DFT results

* CH₃CH(CH₃)N on Co/Si-terminated CoSi₂(110): rev-vdW-DF2 (remark: this method missed its lab check) formation energy (against CH4(g), NH3(g) and H2(g)) 1.01 eV
* HCOO adsorbed on N(CH₃)₂-precovered Mo(110) with 4.5 N(CH₃)₂ per nm², lateral cell area: 1.12 nm²: rev-vdW-DF2 (remark: this method missed its lab check on clean surfaces; the layer rearranges into a higher form than its reference, and a lower one may exist; an adsorbed state may be short-lived) formation energy (against H2O(g), CH4(g) and H2(g)) 0.54 eV, change in adsorption energy from the clean surface (positive if weaker) 0.70 eV